formula & symmetry & system & method & remark & result \\
\hline
orthorhombic ZrTeO$_{4}$ & Cmmm, no. 65 & - & SevenNet-l3i5 (machine-learned potential) & without LO-TO splitting & highest-frequency Γ mode without LO–TO splitting 621 cm⁻¹ \\
tetragonal LiPbP & P4$_{2}$/mmc, no. 131 & - & PET-MAD-S 1.6 (machine-learned potential) & - & elastic modulus C$_{44}$ 1.61 GPa \\
Cd2GaTaBi4 & Pmm2 & - & PET-OMat-S (machine-learned potential) & - & lowest zone-center optical phonon frequency (negative if imaginary) 21.87 cm⁻¹ \\
tetragonal LuCdAlC$_{2}$ & P-4m2, no. 115 & - & PBE & - & m$_{h}$* (harmonic average over directions) 0.635 m_0 \\
tetragonal BaPd$_{2}$P$_{2}$ & P4/mmm, no. 123 & at 0.5 GPa & CHGNet 0.3.0 (machine-learned potential) & - & atomic volume 21.4 Å³/atom \\
WAs2 & C2/m & - & PBE & - & atomic volume 17.3 Å³/atom \\
SnSe (stannous selenide) & - & ultrathin sheet, biaxial strain ε$_{∥}$ = +2% & PBE & - & ionization energy 4.66 eV \\
tetragonal ordered HfSn$_{0.5}$Si$_{0.5}$O$_{4}$ & I-4m2, no. 119 & - & PBEsol & without LO-TO splitting & highest-frequency Γ mode without LO–TO splitting 943 cm⁻¹ \\
PtAgCu2 & P2/m & - & PBE & - & electronic density of states near the Fermi level (within about 0.2 eV) 0.338 states/eV per atom; mean Fermi velocity ⟨v$_{F}$⟩ 7.376 10⁵ m/s \\
tetragonal ordered Ga$_{0.4}$Al$_{0.6}$As & I-4m2, no. 119 & at 6 GPa & PET-MAD-S 1.6 (machine-learned potential) & - & atomic volume 21.2 Å³/atom \\
Sr2MnFeO6 & P4/mmm & - & PET-OMat-S (machine-learned potential) & - & atomic volume 11.8 Å³/atom \\
NbWTe₄ & - & ultrathin sheet, uniaxially strained by +2% along a shortest lattice vector & LDA & doubtful: the average over energy may be far from the value at the Fermi level itself, and can even change the other way & electronic density of states near the Fermi level (within about 0.2 eV) 0.689 states/eV per atom \\